Within HSE06+D3(BJ), Sb substituting for Ti in TiSnSe4 (P-3m1) (1 in 6) is found to have a calculated electronic gap between occupied and empty levels of 0.000 eV.
A Fe$_\text{Ge}$ center in ordered Sn$_{0.5}$Ge$_{0.5}$O$_{2}$ (Cmmm) (1 in every 8 substituted) was studied in sX-LDA, where its calculated electronic gap between occupied and empty levels equals 1.230 eV, its total spin moment m$_{s}$ of the cell equals 2 Bohr magnetons and its largest on-site spin moment equals 3.229 Bohr magnetons.
A Sr$_\text{i}^{0}$ center in Cs$_{2}$Sr$_{2}$AsSb (P4mm) (supercell size: 24 atoms) was studied in DD-RSH-CAM, where its calculated electronic gap between occupied and empty levels equals 1.096 eV.
Within WC, Cr substituting for Co in CoPtF6 (R-3) (1 in 4) is found to have a calculated electronic gap between occupied and empty levels of 0.000 eV.
Within MN15-L, I substituting for S (site 2 of 3) in Sb4S3SeTe2 (R3m) (16.7% I) (remark: doubtful: the moment doesn't fit the electron count, so bands are partly filled on this k-mesh) is found to have a calculated electronic gap between occupied and empty levels of 0.000 eV.
Within HSE06+D3(BJ), a v$_\text{Se}^{0}$ center (site 2 of 5) in SnPt$_{2}$SSe$_{5}$ (P3m1) (supercell size: 36 atoms) is found to have a calculated electronic gap between occupied and empty levels of 0.194 eV.
Within PBEsol, a v$_\text{P}^{0}$ center in CdSiAsP (I2$_{1}$2$_{1}$2$_{1}$) (supercell size: 32 atoms) is found to have a calculated electronic gap between occupied and empty levels of 0.000 eV.
Within PBEsol, a Cu$_\text{i}^{0}$ center in TiSn$_{3}$S$_{4}$Se$_{4}$ (C2) (supercell size: 24 atoms) is found to have a calculated electronic gap between occupied and empty levels of 0.000 eV.
A Ta$_\text{Ru}$ center in intermetallic RuAl$_{2}$ (I4/mmm) (1 in every 9 substituted) was studied in HSE06, where its calculated electronic gap between occupied and empty levels equals 0.000 eV.
A P$_\text{Ge}$ center (site 9 of 12) in ordered Sn$_{0.0625}$Ge$_{0.75}$Si$_{0.1875}$ (Pm) (1 in every 24 substituted) was studied in SCAN+rVV10, where its calculated electronic gap between occupied and empty levels equals 0.000 eV.
Within BLYP, Pd substituting for Al in MgAl2O4 spinel (Fd-3m) (1 in 16) is found to have a calculated electronic gap between occupied and empty levels of 0.641 eV.
A neutral S vacancy (site 2 of 3) in Pb3Sn2S3Te2 (Cm) (30-atom cell) was studied in r2SCAN+rVV10+SOC, where its calculated electronic gap between occupied and empty levels equals 0.000 eV.
Within HSE06, In2Ga5P3Sb4 (Cm) is found to have a calculated electronic gap between occupied and empty levels of 0.185 eV.
Within DD-r2SCANH, a P$_\text{O}$ center in barium indium oxide (BaIn$_{2}$O$_{4}$) (I4$_{1}$/amd) (1 in every 16 substituted) is found to have a calculated electronic gap between occupied and empty levels of 1.864 eV, a total spin moment m$_{s}$ of the cell of 1 Bohr magnetons and a largest on-site spin moment of 0.338 Bohr magnetons.
Within PBEsol, a v$_\text{Al}^{0}$ center (next to 3 As and 1 Sb) in Al$_{6}$PAs$_{4}$Sb (Pm) (supercell size: 24 atoms) is found to have a calculated electronic gap between occupied and empty levels of 0.000 eV.
A Si$_\text{N}$ center (site 1 of 4) in HfTi$_{5}$N$_{4}$O$_{6}$ (Cm) (1 in every 12 substituted) was studied in HSE06, where its calculated electronic gap between occupied and empty levels equals 1.323 eV, its total spin moment m$_{s}$ of the cell equals 1 Bohr magnetons and its largest on-site spin moment equals 0.261 Bohr magnetons.
Within PBEsol, a Ga$_\text{As}^{0}$ center (next to 3 Al and 1 Ga) in GaAl$_{7}$As$_{4}$Sb$_{4}$ (R3) (supercell size: 32 atoms) is found to have a calculated electronic gap between occupied and empty levels of 0.000 eV.
In$_{2}$Ga$_{2}$AsSb$_{3}$ (P3m1) was studied in HSEsol, where its calculated electronic gap between occupied and empty levels equals 0.000 eV.
Within HSE06, Se substituting for Sb (site 4 of 5) in Ga6PSb5 (P3m1) (1 in 15) is found to have a calculated electronic gap between occupied and empty levels of 0.000 eV.
Within TM, InGaSTe (P$\bar{6}$m2) is found to have a calculated electronic gap between occupied and empty levels of 0.000 eV.
A neutral Mg vacancy in Mg2FeH6 (Fm-3m) (36-atom cell) was studied in PBEsol0, where its calculated electronic gap between occupied and empty levels equals 0.871 eV, its total spin moment m$_{s}$ of the cell equals 2 Bohr magnetons and its largest on-site spin moment equals 0.600 Bohr magnetons.
Within HSE06, Sb substituting for S (site 2 of 2) in 4H-ZnS (P63mc) (1 in 16) is found to have a calculated electronic gap between occupied and empty levels of 0.000 eV.
Cr substituting for V in MgV2P2O10 (C2/m) (1 in 6) was studied in HSEsol, where its calculated electronic gap between occupied and empty levels equals 2.432 eV, its total spin moment m$_{s}$ of the cell equals 7 Bohr magnetons and its largest on-site spin moment equals 1.664 Bohr magnetons.
A Sc$_\text{W}$ center in WMoS$_{2}$Se$_{2}$ (Pmn2$_{1}$) (1 in every 4 substituted) was studied in HSE06 (remark: doubtful: the moment doesn't fit the electron count, so bands are partly filled on this k-mesh), where its calculated electronic gap between occupied and empty levels equals 0.000 eV, its total spin moment m$_{s}$ of the cell equals 2 Bohr magnetons and its largest on-site spin moment equals 0.463 Bohr magnetons.